Within r2SCAN, Se-site S (S_Se) in ordered Mg0.25Zn0.75Se [P-43m] (alloy with an ordered atomic arrangement) is found to have a Bader charge of the S atom in charge state 0 of -1.14 e.